NbCo<sub>2</sub>Zn [Fm-3m], +2.4% biaxial strain in the (001) plane; N12; N(E) within ~0.2 eV of E<sub>F</sub>: 0.795 states/eV per atom; mean Fermi speed: 2.235 10⁵ m/s; spin polarization near the Fermi level: 21.50 %; largest single-site spin moment (m<sub>max</sub>): 0.365 μB; E<sub>strain</sub>: 7.625 meV atom⁻¹; half-trace of the in-plane stress tensor (compression negative): 4.555 GPa
OsPdP [F-43m]; r²SCAN+SOC; N(E) within ~0.2 eV of E<sub>F</sub>: 0.379 states/eV per atom; mean Fermi speed: 7.665 10⁵ m/s
HfTiSi [P4/nmm]; r²SCAN+rVV10; N(E) within ~0.2 eV of E<sub>F</sub>: 0.789 states/eV per atom
Ru<sub>7</sub>Al<sub>2</sub> [P-3m1]; OFR2; N(E) within ~0.2 eV of E<sub>F</sub>: 0.921 states/eV per atom; spin polarization near the Fermi level: -12.24 %; largest single-site spin moment (m<sub>max</sub>): 1.208 μB
infinite-layer SrCuO2 [P4/mmm]; AM05; N(E) within ~0.2 eV of E<sub>F</sub>: 0.179 states/eV per atom; mean Fermi speed: 6.725 10⁵ m/s
copper aluminum diselenide [R3m]; rVV10; N(E) within ~0.2 eV of E<sub>F</sub>: 0.128 states/eV per atom; E − E(I-42d): 85.03 meV atom⁻¹
Hf<sub>2</sub>Ti<sub>2</sub>CN [Pm]; OFR2; N(E) within ~0.2 eV of E<sub>F</sub>: 0.522 states/eV per atom
Zr<sub>8</sub>In [I4/mmm]; LDA; N(E) within ~0.2 eV of E<sub>F</sub>: 1.162 states/eV per atom
VAu<sub>4</sub> [I4/mmm], +3% biaxial strain in the (001) plane, other dimensions held; optB88-vdW; N(E) within ~0.2 eV of E<sub>F</sub>: 0.718 states/eV per atom
V3Al [Pm-3n]; GAM; N(E) within ~0.2 eV of E<sub>F</sub>: 1.414 states/eV per atom; spin polarization near the Fermi level: -20.06 %; largest single-site spin moment (m<sub>max</sub>): 0.473 μB
Ba<sub>2</sub>RuRhGe<sub>2</sub> [P-4m2]; HSE06; N(E) within ~0.2 eV of E<sub>F</sub>: 0.470 states/eV per atom
CaLaNi<sub>2</sub>Si<sub>4</sub> [Amm2], at 2 GPa; r2SCAN; N(E) within ~0.2 eV of E<sub>F</sub>: 0.392 states/eV per atom